* SrRhNiBiSb (P4/nmm, No. 129), under +6.75% shear between [100] and [001]: DFT (PBEsol) D(E) averaged from about 0.2 eV below to about 0.2 eV above E_F 0.664 states/eV per atom, shear stress 2.101 GPa
* La2YScO6 (P21/c, No. 14), (001)-plane biaxial strain: -0.8%: hybrid DFT (HSE06) calculated band-gap energy 6.18 eV
* Rb2TeCl4I2 (I4/m, No. 87): sX-LDA calculated lowest direct bandgap 2.510 eV
* CaSnC2O6 (R-3), -1.5% biaxial strain in the (0001) plane: DFT (LDA) hole effective mass m_h* harmonically averaged over directions 2.237 mₑ, strain energy per atom 1.784 meV atom⁻¹, mean in-plane normal stress in the tension-positive convention -1.499 GPa
* Hf2InP (P63/mmc, No. 194): mBEEF calculated band-gap energy 0.00 eV
* Ta6FeP2 (P-62m, No. 189): TM D(E) averaged from about 0.2 eV below to about 0.2 eV above E_F 0.700 states/eV per atom
* ScRh4In3 (Pmmm, No. 47), uniaxially strained by +1.5% along [010]: DFT (r2SCAN) distance from Rh to its farthest first-shell neighbor 3.327 Å, mean ε_trans -0.491 %
* HfBr2I2 (Cmmm), on the lattice of PtBr2I2: r2SCAN+D3(BJ) calculated lowest direct bandgap 1.093 eV
* LuVPO (Pmma), on the lattice of LuVAsO: DFT (PBEsol) magnetic moment per atom 0.00 μB per atom
* LaAu6Si2 (P4/mmm, No. 123), (001)-plane biaxial strain: +1.6%: DFT (PBEsol) average volume per atom 18.2 Å^3/atom
* ZnGeSb2 (R3m): hybrid DFT (HSE06) D(E) averaged from about 0.2 eV below to about 0.2 eV above E_F 0.132 states/eV per atom
* cesium tellurate (Cs2TeO4) (I4/mmm, No. 139): SevenNet-0 (machine-learned potential) (remark: doubtful: it relaxed to a cell whose proportions differ from the given one's by over 8%) Hill-averaged shear modulus G_H 18.98 GPa, modulus of elasticity (Hill average) 45.13 GPa, elastic stiffness c11 105.6 GPa, elastic stiffness c12 16.83 GPa, elastic stiffness c13 12.83 GPa, elastic stiffness c33 13.90 GPa
* Zn6Si2NF (Fm-3m, No. 225): hybrid DFT (HSE06) (remark: doubtful: it includes the strain energy of another functional's geometry) E_form 0.24 eV atom⁻¹
* Cs2I3BrF2 (I4mm): PET-MAD-S 1.6 (machine-learned potential) elastic stiffness c11 19.45 GPa, elastic stiffness c12 9.92 GPa, elastic stiffness c13 7.99 GPa, elastic stiffness c33 57.75 GPa, elastic stiffness c44 0.23 GPa
* SrCuCl4 (I4/mcm): PBEsol+DMFT (remark: doubtful: the run may have ended in a false, metastable or unconverged electronic or spin state) largest paramagnetic-state d-shell local moment at long times 0.904 Bohr magnetons, largest instantaneous d-shell magnetic moment 0.955 Bohr magnetons
* C4H6N4O3Se2 (P-1, No. 2): rVV10 average volume per atom 11.3 Å^3/atom
* CsKSe (P4/nmm, No. 129), fixed CsTlSe cell: DFT (r2SCAN) electron band mass 0.29 mₑ
* C4F6 (R-3m, No. 166), (0001)-plane biaxial strain: +1%: r2SCAN+D3(BJ) calculated band-gap energy 6.56 eV
* Ru4Pd4Ni (I4/mmm, No. 139), uniaxially strained by +3% along [001]: TASK 589 nm reflectivity 77.46 %, real part of the complex refractive index at 589 nm 2.683, extinction coefficient κ (λ = 589 nm) 5.836, real part of the complex refractive index at 193 nm 0.820, extinction coefficient κ (λ = 193 nm) 2.190
* CaPbSeS (P4mm, No. 99): DFT (r2SCAN) E_form -1.52 eV atom⁻¹
* BaSn6 (Cmcm, No. 63): DFT (r2SCAN) average volume per atom 34.3 Å^3/atom
* C4H12Br4CuN2 (C2/c, No. 15), at 9 GPa: rVV10 (remark: doubtful: the cell isn't fully relaxed) average volume per atom 9.4 Å^3/atom
* GaAl5P5As (P3m1), -1.2% biaxial strain in the (0001) plane: DFT (PBEsol) average volume per atom 20.4 Å^3/atom
* cubic perovskite CaNbO3: DFT (r2SCAN) E_form -2.97 eV atom⁻¹
* Zr6PdSe2 (P-62m, No. 189), at 5 GPa: DFT (r2SCAN) average volume per atom 19.4 Å^3/atom
* Cs6TaNbPo8 (P-43m, No. 215): HLE17 electron band mass 1.28 mₑ
* Cr2AlN (P63/mmc, No. 194): PET-OMat-S (machine-learned potential) bulk modulus 117 GPa
* Co2Ni2AgAl5 (P2/m, No. 10): DFT (r2SCAN) calculated band-gap energy 0.00 eV
* Ba2TlPCl2 (P-6m2, No. 187), +4.5% (0001) biaxial strain, out-of-plane dimension fixed: HSE06@PBE calculated band-gap energy 1.09 eV
* Rh5Pt (P-62m, No. 189): rVV10 D(E) averaged from about 0.2 eV below to about 0.2 eV above E_F 1.822 states/eV per atom
* Cs2LiBiCl6 (Fm-3m), on the lattice of Cs2LiInCl6: PET-OMAD-S (machine-learned potential) Hill-averaged shear modulus G_H 15.84 GPa, modulus of elasticity (Hill average) 40.92 GPa, elastic stiffness c11 56.91 GPa, elastic stiffness c12 20.60 GPa, elastic stiffness c44 14.46 GPa, ν_H 0.291
* MnOsSi2 (P21, No. 4): DFT (r2SCAN) average volume per atom 12.9 Å^3/atom